DFT results

CoAgSn6 in R-3 / SevenNet-0 (machine-learned potential) / ΔHf: -0.03 eV/atom
TiW2AlC2 in P63/mmc / r2SCAN / average volume per atom: 12.1 A^3/atom